DFT (r2SCAN) gives the (100) surface of CrGe in P213 (ending in Cr over Ge) a specific surface energy of 1.15 J/m^2.